crystal, symmetry, system, theory, enthalpy of formation [eV atom⁻¹]
Hf2SiGeO8, "P2/c, No. 13", "(2,2) superlattice", DFT-HSE06, -3.07